Calculated properties

Task: estimate the rev-vdW-DF2 result for the reaction Ru(Me-amd)2(CO)2* → Ru(Me-amd)(CO)2* + Me-amd* on Ru(10-15) precovered with 5.9 O per nm² (1.69 nm² cell, Me-amd: N,N'-dimethylacetamidinate) (remark: this method missed its lab check on clean surfaces' barriers; the layer rearranges into a higher form than its reference, and a lower one may exist; the search may have missed a lower arrangement of the layer).
Answer: activation energy from the adsorbed reactant 0.03 eV and energy of the activated complex relative to the reactant in the gas phase -3.85 eV

Task: estimate the rev-vdW-DF2 result for H2(ads) → 2 H(ads) on Cp-covered Ir(111) (2.5 Cp nm⁻²) (supercell area of 1.61 nm²) (remark: this method missed its lab check on clean surfaces' barriers; the saddle is mainly another motion than the bond's breaking).
Answer: activation energy from the adsorbed reactant 0.21 eV, E_TS − E(separately adsorbed products) 1.03 eV and energy of the activated complex relative to the reactant in the gas phase 0.10 eV